Simulation summary

Formula	Symmetry	System	Functional	Remark	Result
Ni6GaAl5	Cmmm, no. 65	neutral Al vacancy (site 2 of 3), periodic cell with 36 atoms	HSE06	-	density of states within about 0.4 eV of the Fermi level 0.346 states/eV per atom
Pt2AgSn4	R-3m	Al substituting for Sn (4-fold site), 1 in 16	rev-vdW-DF2	-	density of states within about 0.4 eV of the Fermi level 0.359 states/eV per atom
Mn2Rh4AlSi	P4/mmm	-	SOGGA	-	density of states within about 0.4 eV of the Fermi level 0.362 states/eV per atom; spin polarisation near the Fermi level 51.82 %; largest spin moment on one atom 3.588 μB; magnetocrystalline anisotropy (positive for an easy axis) 0.008 meV/atom; magnetocrystalline anisotropy per volume (positive for an easy axis) 0.099 MJ/m³; orbital moment of the most magnetic element 0.021 μB
Ca3Pt2Rh2Ge4	Immm, no. 71	neutral Rh-on-Ge antisite defect (3-fold site), periodic cell with 33 atoms	HSE06	-	density of states within about 0.4 eV of the Fermi level 0.328 states/eV per atom
TaRhAl2	P4/mmm, no. 123	-	MS0	-	density of states within about 0.4 eV of the Fermi level 0.313 states/eV per atom
Ca3La3Sn4	Amm2, no. 38	substitutional Y on the La site (site 1 of 2), on 1 of 9 sublattice sites	HISS	-	density of states within about 0.4 eV of the Fermi level 0.438 states/eV per atom
Heusler-type Mn3Si	-	substitutional Rh on the Si site, doped with 12.5% rhodium	PBEsol	doubtful	density of states within about 0.4 eV of the Fermi level 1.038 states/eV per atom; spin polarisation near the Fermi level 51.74 %; net spin moment of the cell 8.192 μB; largest spin moment on one atom 2.097 μB
SrRuIr2Ga4	R-3m, no. 166	substitutional Ba on the Sr site, on 1 of 4 sublattice sites	PBEsol	-	density of states within about 0.4 eV of the Fermi level 0.441 states/eV per atom